[r2SCAN+D3(BJ)] AlNaSbH (R3m): calculated smallest direct gap = 2.603 eV
[GGA-PBEsol] Cu₂Ni₃Ti (P4/mmm) (remark: without LO-TO splitting): highest zone-center phonon = 300 cm-1